{"compound": "Li2Fe2PAs", "space_group": "P4mm", "system": "neutral As vacancy, 24-atom cell, from the pure elements", "method": "PBE", "remark": "doubtful: it includes the strain energy of another functional's geometry", "defect formation energy [eV]": 2.8}
{"compound": "silicon carbide", "space_group": "I4/mmm", "system": "neutral Vac_{C} center, +2% biaxial (001) strain, 32-atom supercell, Si-rich conditions", "method": "vdW-DF-cx", "remark": "doubtful: it includes the strain energy of another functional's geometry", "defect formation energy [eV]": 1.3}
{"compound": "orthorhombic ruthenium diboride", "system": "neutral B_{i} center, 24-atom host supercell, B-rich regime", "method": "PET-MAD-S 1.6 (machine-learned potential)", "defect formation energy [eV]": 2.8}
{"compound": "tetrataenite (NiFe)", "system": "neutral Vac_{Fe} center, 32-atom host supercell, Fe-rich regime", "method": "SevenNet-l3i5 (machine-learned potential)", "defect formation energy [eV]": 1.4}
{"compound": "CdHgSSe", "space_group": "R3m", "system": "neutral F_{i} center, supercell size: 28 atoms, reference: pure elements", "method": "PBEsol", "defect formation energy [eV]": -1.6}
{"compound": "Hg3Zn3Se3Te2S", "space_group": "P31m", "system": "neutral Hg_{Zn} center, supercell size: 36 atoms, reference: pure elements", "method": "MACE-MPA-0 (machine-learned potential)", "defect formation energy [eV]": 0.9}
{"compound": "ScGa3Al2N6", "space_group": "P3m1", "system": "neutral Vac_{Al} center (site 2 of 2), supercell size: 36 atoms, reference: pure elements", "method": "LDA", "defect formation energy [eV]": 10.1}
{"compound": "SnZrGe2Si2N8", "space_group": "Pm", "system": "neutral Si_{Ge} center (site 2 of 2), supercell size: 28 atoms, reference: pure elements", "method": "AM05", "remark": "doubtful: it includes the strain energy of another functional's geometry", "defect formation energy [eV]": -2.1}
{"compound": "Li11Mg", "space_group": "P-6m2", "system": "neutral Mg vacancy, 48-atom cell, Li-rich", "method": "PW91", "remark": "doubtful: it includes the strain energy of another functional's geometry", "defect formation energy [eV]": 0.6}
{"compound": "Nb3Sb", "space_group": "P42/mmc", "system": "neutral Nb_{Sb} center, -2.4% biaxial (001) strain, 32-atom supercell, Nb-rich conditions", "method": "LDA", "defect formation energy [eV]": 0.2}
{"compound": "trigonal Te", "space_group": "P3221", "system": "neutral Te vacancy, 27-atom cell, from the pure elements", "method": "PBE+D3(BJ)", "remark": "doubtful", "defect formation energy [eV]": 1.3, "experimental value": "Te (P3121): vacancy formation energy = 0.8 eV (single crystal, approximate, from quenched-in acceptor concentration attributed to vacancies, quenching)"}
{"compound": "Ge2Si9C", "space_group": "P3m1", "system": "neutral Si-on-Ge antisite (site 2 of 2), 48-atom cell, from the pure elements", "method": "PBEsol", "defect formation energy [eV]": -0.2}
{"compound": "InAlAsP", "space_group": "P3m1", "system": "neutral P_{i} center, supercell size: 36 atoms, reference: pure elements", "method": "r2SCAN", "defect formation energy [eV]": 2.8}
{"compound": "Ni", "space_group": "R-3m", "system": "neutral N interstitial, under +1.6% of biaxial strain in the (111) plane, 27-atom cell, from the pure elements", "method": "PBE", "defect formation energy [eV]": 0.8}
{"compound": "SnGe4SeTe4", "space_group": "Cm", "system": "neutral Vac_{Te} center (site 2 of 4), supercell size: 30 atoms, reference: pure elements", "method": "LDA", "defect formation energy [eV]": 2.7}
{"compound": "NbPS", "space_group": "Immm", "system": "neutral Vac_{Nb} center, supercell size: 30 atoms, reference: pure elements", "method": "PBE", "remark": "doubtful: it includes the strain energy of another functional's geometry", "defect formation energy [eV]": 2.2}
{"compound": "WMoS2Se2", "space_group": "P3m1", "system": "neutral Se-on-Mo antisite, under -1.5% of biaxial strain in the (0001) plane, 24-atom cell, from the pure elements", "method": "PBE", "remark": "doubtful: it includes the strain energy of another functional's geometry", "defect formation energy [eV]": 6.2}
{"compound": "Zr3O", "space_group": "P6322", "system": "neutral O_{i} center, 24-atom host supercell, O-rich regime", "method": "MACE-MPA-0 (machine-learned potential)", "defect formation energy [eV]": -5.1}
{"compound": "W3MoSe5Te3", "space_group": "P3m1", "system": "neutral Vac_{W} center (next to 6 Te), supercell size: 36 atoms, reference: pure elements", "method": "rev-vdW-DF2", "remark": "doubtful", "defect formation energy [eV]": 2.4}
{"compound": "bcc iron", "space_group": "Im-3m", "system": "neutral Vac_{Fe} center, supercell size: 32 atoms, reference: pure elements", "method": "MACE-MPA-0 (machine-learned potential)", "defect formation energy [eV]": 2.2, "experimental value": "Fe (α, Im-3m): vacancy formation energy = 1.6 eV (paramagnetic)"}
{"compound": "ordered TiSi0.5Ge0.5", "space_group": "C2/m", "system": "neutral Vac_{Ti} center, supercell size: 32 atoms, reference: pure elements", "method": "PBE", "defect formation energy [eV]": 1.8}
{"compound": "Sn4GeSeTe4", "space_group": "Cm", "system": "neutral Vac_{Sn} center (site 3 of 4), supercell size: 30 atoms, reference: pure elements", "method": "PET-OMAD-S (machine-learned potential)", "defect formation energy [eV]": 0.6}
{"compound": "RbLaRu2O6", "space_group": "P4/mmm", "system": "neutral O vacancy (site 3 of 3), 30-atom cell, from the pure elements", "method": "r2SCAN", "remark": "doubtful: it includes the strain energy of another functional's geometry", "defect formation energy [eV]": 4.3}
{"compound": "W3Mo5N8", "space_group": "Cm", "system": "neutral N vacancy (site 6 of 6), 32-atom cell, from the pure elements", "method": "PBE", "defect formation energy [eV]": 1.6}
{"compound": "Na2CuTiS4", "space_group": "P-6m2", "system": "neutral Vac_{Cu} center, supercell size: 32 atoms, reference: pure elements", "method": "PBEsol", "defect formation energy [eV]": 0.7}
{"compound": "LaYTa2O8", "space_group": "C2", "system": "neutral H_{i} center, supercell size: 24 atoms, reference: pure elements", "method": "SevenNet-l3i5 (machine-learned potential)", "defect formation energy [eV]": 1.6}
{"compound": "YScGaN3", "space_group": "P3m1", "system": "neutral Y_{Ga} center, supercell size: 24 atoms, reference: pure elements", "method": "r2SCAN", "defect formation energy [eV]": -2.6}
{"compound": "ordered Al1.5Ga0.5O3", "space_group": "R-3", "system": "neutral Vac_{Al} center (site 1 of 2), supercell size: 40 atoms, reference: pure elements", "method": "PBE+D3", "remark": "doubtful: it includes the strain energy of another functional's geometry", "defect formation energy [eV]": 12.3}
{"compound": "zirconium carbosulfide MAX phase", "space_group": "P63/mmc", "system": "neutral Zr_{C} center, supercell size: 32 atoms, reference: pure elements", "method": "PBE", "defect formation energy [eV]": 9.7}
{"compound": "HfZrSi2O8", "space_group": "I-4m2", "system": "neutral Hf_{Si} center (site 1 of 2), supercell size: 36 atoms, reference: pure elements", "method": "PBE", "remark": "doubtful", "defect formation energy [eV]": 1.0}
{"compound": "SrHfNi2Sb2", "space_group": "R3m", "system": "neutral Sb_{Hf} center, supercell size: 24 atoms, reference: pure elements", "method": "PET-OMat-S (machine-learned potential)", "defect formation energy [eV]": 2.4}
{"compound": "Cu2AlGaO4", "space_group": "P-3m1", "system": "neutral Ga_{Al} center, supercell size: 32 atoms, reference: pure elements", "method": "MACE-MPA-0 (machine-learned potential)", "defect formation energy [eV]": 3.0}